When the Sn/Si(111) metal-semiconductor junction is calculated with r2SCAN, the interface energy is 0.49 J m-2. When the Ir(111)/HfO<sub>2</sub>(110) (polar orthorhombic hafnia type) interface is calculated with r2SCAN+rVV10 (remark: this method failed a lab check: a work of adhesion's change between two substrates), the separation work is 1.90 J m-2, the work of adhesion (capped at twice the metal surface energy) is 1.90 J m-2 and the contact angle is 110 deg. When a film of MoSe<sub>2</sub>(0001) [P6<sub>3</sub>/mmc] on GeTe(111) [Fm-3m] is calculated with r2SCAN+rVV10, the ideal work of separation (W<sub>sep</sub>) is 0.33 J m-2, the shortest interatomic distance across the interface is 3.13 Å and the interface dipole barrier is -0.04 eV. We ran r2SCAN+rVV10 on the Ag(001)/BaO-terminated cubic perovskite-type BaSnO<sub>3</sub>(001) interface and found that its separation between the metal and substrate slabs is 2.71 Å.